Calculated properties

- ScPt3 in Pm-3m, cubic, fixed ScGa3 cell: r2SCAN+rVV10 mean density of states in a window of roughly ±0.2 eV centred on EF 0.724 states/eV per atom, ⟨vF⟩ 3.864 10⁵ m/s, G_Hill 79.53 GPa, Hill-averaged Young's modulus 205.0 GPa, C11 244.2 GPa, C12 120.7 GPa
- ordered Sn0.25Si0.25Ge0.5 in P3m1, trigonal, +3% uniaxial deformation along [1-100]: GGA-PBE strain energy 6.398 meV per atom, longitudinal stress in uniaxial tension (+) or compression (−) 2.600 GPa
- In2AlAsSb2 in P3m1, trigonal, +1.6% (0001) biaxial strain: r2SCAN+SOC (remark: doubtful) mean density of states in a window of roughly ±0.2 eV centred on EF 0.027 states/eV per atom
- Zr4AlGe in P-6m2, hexagonal: GGA-PBE mean density of states in a window of roughly ±0.2 eV centred on EF 0.747 states/eV per atom
- PdNi3Ge2Si2 in Pm, -1.5% biaxial strain in the (010) plane: GGA-PBE maximum first-shell bond length around palladium 2.866 Å, εzz (z normal to the (010) plane) 1.860 %
- MoGeSi in I4mm, tetragonal, +1.5% uniaxial deformation along [001]: GGA-PBEsol average transverse strain -0.283 %
- ordered Ge0.5Si2.5N4 in Pm, monoclinic, -1.5% uniaxial deformation along [010]: GFN1-xTB (tight binding) cell volume per atom 11.5 A^3/atom
- ordered Si0.125Ge0.875 in P3m1, trigonal: GGA-PBEsol G_Hill 49.65 GPa, Hill-averaged Young's modulus 120.8 GPa, C11 142.9 GPa, C12 40.25 GPa, C13 28.47 GPa, C33 158.0 GPa